DFT results

compound; space group; functional; volume [Å³ per atom]
Eu5Pd2; C2/c; r²SCAN; 31.7
CdMgSe2; Cm; GGA-PBEsol; 27.1